First-principles data

1. SnCu₃ (No. 221): hybrid DFT (HSE06) lowest optical-branch frequency at the BZ center (negative for an imaginary mode) 109.8 1/cm
2. Ti₂Ba₃O₇ (No. 139): DFT (PBEsol) lowest optical-branch frequency at the BZ center (negative for an imaginary mode) -100.5 1/cm, mean electronic dielectric constant ε∞ 5.714, long-wavelength index of refraction (isotropic average) 2.390
3. V₂HfTaN₄ (No. 25): DFT (PBEsol) lowest optical-branch frequency at the BZ center (negative for an imaginary mode) 147.3 1/cm, λep 0.297, 300 K electron mean free path 4.274 nm
4. Zn₃Mg₃GeS₈ (No. 12): SevenNet-0 (machine-learned potential) lowest optical-branch frequency at the BZ center (negative for an imaginary mode) 39.99 1/cm
5. delafossite copper gallium oxide (No. 166), +1% biaxial strain in (101̄0), no Poisson relaxation: hybrid DFT (HSE06) lowest optical-branch frequency at the BZ center (negative for an imaginary mode) 129.3 1/cm
6. NbNi4 (I4/m): MACE-MPA-0 (machine-learned potential) lowest optical-branch frequency at the BZ center (negative for an imaginary mode) 157.5 1/cm
7. Sc4GaAs5 (Imm2): DFT (r2SCAN) lowest optical-branch frequency at the BZ center (negative for an imaginary mode) 35.38 1/cm
8. AlB₄P₄Sb (No. 82): DFT (r2SCAN) lowest optical-branch frequency at the BZ center (negative for an imaginary mode) 196.2 1/cm, average κL at 300 K 75.72 W/m·K, κL (⊥ c, 300 K) 73.53 W/m·K, lattice thermal conductivity κL along c at 300 K 80.11 W/m·K, isotopically pure lattice thermal conductivity κ_pure at 300 K, averaged over x, y and z 79.82 W/m·K